Calculated properties

Task: estimate the r2SCAN+U result for NaCoF6 [R-3m].
Answer: calculated least direct gap 1.32 eV

Q: What does DFT-r2SCAN give for NiCr2GeO6 [R3, no. 146]?
A: The net magnetic moment is 0.40 μB per atom.

Task: estimate the r2SCAN+rVV10 result for CaPd3P [Aea2].
Answer: formation energy -0.83 eV per atom

Task: estimate the DFT-PBE result for OsAlSi [P213, no. 198] (no spin).
Answer: calculated band gap 0.00 eV

Task: estimate the AFQMC on cohesion (with the RPA's size correction) result for BaCdH4 [P21/m, no. 11].
Answer: cohesive energy by AFQMC 2.33 eV per atom and share of the cohesive energy that comes from correlation 31 %

Task: estimate the PBEsol+DMFT at 600 K with no U on the anions, paramagnetic result for RhGe3O8 [Cmmm, no. 65] (double counting: following, kelvin: 600).
Answer: paramagnet's gap by DMFT 0.0 eV, paramagnet's largest lasting local moment along one axis by DMFT 0.4 μB and largest instantaneous local moment along one axis by DMFT 1.30 μB

Task: estimate the DFT-r2SCAN result for EuPtGaSn [Cmc21, no. 36].
Answer: volume 22.0 Å³ per atom

Task: estimate the DFT-r2SCAN result for LuRhPtSi [Cmcm, no. 63].
Answer: calculated band gap 0.00 eV

Task: estimate the DFT-r2SCAN result for LuScIr6B4 [P6/mmm, no. 191].
Answer: Young's modulus 351 GPa

Q: What does HSEsol give for Rb2AgCuCl6 [I4/mmm, no. 139]?
A: The formation energy is -1.19 eV per atom.

Q: What does DFT-HSE06 give for KTaO2 [P63/mmc, no. 194]?
A: The net magnetic moment is 0.00 μB per atom.

Q: What does DFT-PBEsol give for half-Heusler TaIrGe?
A: The net magnetic moment is 0.00 μB per atom.